Computed values

With hybrid DFT (HSE06), we obtain for Rb6ZnS4 (space group P63mc) a calculated least direct gap of 2.75 eV and a calculated band gap with spin-orbit coupling of 2.74 eV. With r2SCAN+rVV10, we obtain for NiSBr (space group Pmmn, orthorhombic) an energy of formation of -0.44 eV per atom. Calculations on wurtz-stannite Li2CdSnS4 with DFT (r2SCAN) yield a mean electron mass of 0.31 electron masses. Calculations on CoRuP4 (space group P2/m, monoclinic) with DFT (r2SCAN) yield an energy of formation of -0.57 eV per atom.